DFT results

| Formula | Space group | Theory | Result |
|---|---|---|---|
| KCu2NbSe4 | Ama2 | r2SCAN+rVV10 | maximum M2 (longitudinal acoustic mode) 232.74 10⁻¹⁵ s³/kg; maximum Brillouin figure of merit n⁷p²/(ρv) 2272.3 10⁻⁹ m² s/kg; mean refractive index change per unit pressure 62.15 10⁻³ per GPa; stress-optical constant C_max 42.4 per TPa |
| MgBeSn2P4 | I-4 | r2SCAN+rVV10 | maximum M2 (longitudinal acoustic mode) 13.86 10⁻¹⁵ s³/kg; maximum Brillouin figure of merit n⁷p²/(ρv) 91.7 10⁻⁹ m² s/kg; mean refractive index change per unit pressure -5.27 10⁻³ per GPa; stress-optical constant C_max 20.4 per TPa |
| calcium orthostannate | #55 | r2SCAN+rVV10 | maximum M2 (longitudinal acoustic mode) 0.60 10⁻¹⁵ s³/kg; maximum Brillouin figure of merit n⁷p²/(ρv) 11.8 10⁻⁹ m² s/kg; mean refractive index change per unit pressure -0.16 10⁻³ per GPa; stress-optical constant C_max 3.19 per TPa |
| CdBaSbF | #129 | r2SCAN+rVV10 | maximum M2 (longitudinal acoustic mode) 33.36 10⁻¹⁵ s³/kg; mean refractive index change per unit pressure 1.28 10⁻³ per GPa; stress-optical constant C_max 28.03 per TPa |
| NaCl-type barium oxide | - | r2SCAN+rVV10 | maximum M2 (longitudinal acoustic mode) 2.48 10⁻¹⁵ s³/kg; maximum Brillouin figure of merit n⁷p²/(ρv) 67.0 10⁻⁹ m² s/kg; mean refractive index change per unit pressure 2.59 10⁻³ per GPa; stress-optical constant C_max 7.20 per TPa |
| dysprosium formate | #160 | r2SCAN+rVV10 | maximum M2 (longitudinal acoustic mode) 1.14 10⁻¹⁵ s³/kg; maximum Brillouin figure of merit n⁷p²/(ρv) 72.0 10⁻⁹ m² s/kg; mean refractive index change per unit pressure 3.60 10⁻³ per GPa; stress-optical constant C_max 5.81 per TPa |
| strontium orthogermanate | #14 | r2SCAN meta-GGA | maximum M2 (longitudinal acoustic mode) 1.11 10⁻¹⁵ s³/kg; maximum Brillouin figure of merit n⁷p²/(ρv) 54.3 10⁻⁹ m² s/kg; mean refractive index change per unit pressure 2.87 10⁻³ per GPa; stress-optical constant C_max 4.74 per TPa |
| Be2Si2As3P | #5 | r2SCAN+rVV10 | maximum M2 (longitudinal acoustic mode) 6.99 10⁻¹⁵ s³/kg; maximum Brillouin figure of merit n⁷p²/(ρv) 120 10⁻⁹ m² s/kg; mean refractive index change per unit pressure -2.14 10⁻³ per GPa; stress-optical constant C_max 16.4 per TPa |
| Bi6TeO12 | #148 | r2SCAN+rVV10 | maximum M2 (longitudinal acoustic mode) 27.97 10⁻¹⁵ s³/kg; maximum Brillouin figure of merit n⁷p²/(ρv) 577.7 10⁻⁹ m² s/kg; mean refractive index change per unit pressure 10.79 10⁻³ per GPa; stress-optical constant C_max 54.2 per TPa |
| NbTiBiO6 | #1 | r2SCAN+rVV10 | maximum M2 (longitudinal acoustic mode) 5.04 10⁻¹⁵ s³/kg; maximum Brillouin figure of merit n⁷p²/(ρv) 336 10⁻⁹ m² s/kg; mean refractive index change per unit pressure 3.30 10⁻³ per GPa; stress-optical constant C_max 17.31 per TPa |
| ZnBiO3 | #146 | r2SCAN+rVV10 | maximum M2 (longitudinal acoustic mode) 5.84 10⁻¹⁵ s³/kg; maximum Brillouin figure of merit n⁷p²/(ρv) 241 10⁻⁹ m² s/kg; mean refractive index change per unit pressure -4.81 10⁻³ per GPa; stress-optical constant C_max 20.84 per TPa |
| Nb3Bi4LiO14 | #15 | r2SCAN+rVV10 | maximum M2 (longitudinal acoustic mode) 14.87 10⁻¹⁵ s³/kg; maximum Brillouin figure of merit n⁷p²/(ρv) 887 10⁻⁹ m² s/kg; mean refractive index change per unit pressure 10.69 10⁻³ per GPa; stress-optical constant C_max 10.78 per TPa |
| InMg2CuS4 | #121 | r2SCAN+rVV10 | maximum M2 (longitudinal acoustic mode) 9.80 10⁻¹⁵ s³/kg; maximum Brillouin figure of merit n⁷p²/(ρv) 245.1 10⁻⁹ m² s/kg; mean refractive index change per unit pressure -0.92 10⁻³ per GPa; stress-optical constant C_max 27.8 per TPa |
| tetragonal zircon bismuth vanadate | #141 | r2SCAN+rVV10 | maximum M2 (longitudinal acoustic mode) 9.03 10⁻¹⁵ s³/kg; maximum Brillouin figure of merit n⁷p²/(ρv) 448 10⁻⁹ m² s/kg; mean refractive index change per unit pressure 5.35 10⁻³ per GPa; stress-optical constant C_max 42.42 per TPa |
| SnGa2Te | #122 | r2SCAN+rVV10 | maximum M2 (longitudinal acoustic mode) 274.46 10⁻¹⁵ s³/kg; maximum Brillouin figure of merit n⁷p²/(ρv) 14387 10⁻⁹ m² s/kg; mean refractive index change per unit pressure -74.19 10⁻³ per GPa; stress-optical constant C_max 16.03 per TPa |
| Mg3TeSe2 | Cc | r2SCAN+rVV10 | maximum M2 (longitudinal acoustic mode) 0.50 10⁻¹⁵ s³/kg; maximum Brillouin figure of merit n⁷p²/(ρv) 18.9 10⁻⁹ m² s/kg; mean refractive index change per unit pressure 2.04 10⁻³ per GPa; stress-optical constant C_max 13.03 per TPa |
| inverse perovskite Ba3GeO | #62 | r2SCAN+rVV10 | maximum M2 (longitudinal acoustic mode) 292.31 10⁻¹⁵ s³/kg; maximum Brillouin figure of merit n⁷p²/(ρv) 13535 10⁻⁹ m² s/kg; mean refractive index change per unit pressure 46.07 10⁻³ per GPa; stress-optical constant C_max 92.7 per TPa |
| α-Sr3(PO4)2 | R-3m | r2SCAN meta-GGA | maximum M2 (longitudinal acoustic mode) 0.55 10⁻¹⁵ s³/kg; maximum Brillouin figure of merit n⁷p²/(ρv) 28.2 10⁻⁹ m² s/kg; mean refractive index change per unit pressure 3.29 10⁻³ per GPa; stress-optical constant C_max 0.84 per TPa |
| LaCN2F | #63 | r2SCAN+rVV10 | maximum M2 (longitudinal acoustic mode) 3.38 10⁻¹⁵ s³/kg; maximum Brillouin figure of merit n⁷p²/(ρv) 222.9 10⁻⁹ m² s/kg; mean refractive index change per unit pressure 3.52 10⁻³ per GPa; stress-optical constant C_max 10.4 per TPa |
| Zn4TeS3 | Pmn21 | r2SCAN+rVV10 | maximum M2 (longitudinal acoustic mode) 1.79 10⁻¹⁵ s³/kg; maximum Brillouin figure of merit n⁷p²/(ρv) 68.7 10⁻⁹ m² s/kg; mean refractive index change per unit pressure 1.00 10⁻³ per GPa; stress-optical constant C_max 15.5 per TPa |
| chalcopyrite zinc silicon arsenide | - | r2SCAN+rVV10 | maximum M2 (longitudinal acoustic mode) 42.93 10⁻¹⁵ s³/kg; maximum Brillouin figure of merit n⁷p²/(ρv) 179.7 10⁻⁹ m² s/kg; mean refractive index change per unit pressure -12.55 10⁻³ per GPa; stress-optical constant C_max 29.9 per TPa |
| Zn4TeSe3 | #215 | r2SCAN+rVV10 | maximum M2 (longitudinal acoustic mode) 6.73 10⁻¹⁵ s³/kg; maximum Brillouin figure of merit n⁷p²/(ρv) 18.1 10⁻⁹ m² s/kg; mean refractive index change per unit pressure -3.18 10⁻³ per GPa; stress-optical constant C_max 23.6 per TPa |
| scheelite-type yttrium orthovanadate | - | r2SCAN+rVV10 | maximum M2 (longitudinal acoustic mode) 1.14 10⁻¹⁵ s³/kg; maximum Brillouin figure of merit n⁷p²/(ρv) 110 10⁻⁹ m² s/kg; mean refractive index change per unit pressure 3.10 10⁻³ per GPa; stress-optical constant C_max 2.90 per TPa |
| GaBe2CuSe4 | #121 | r2SCAN+rVV10 | maximum M2 (longitudinal acoustic mode) 6.80 10⁻¹⁵ s³/kg; maximum Brillouin figure of merit n⁷p²/(ρv) 147 10⁻⁹ m² s/kg; mean refractive index change per unit pressure -1.08 10⁻³ per GPa; stress-optical constant C_max 20.83 per TPa |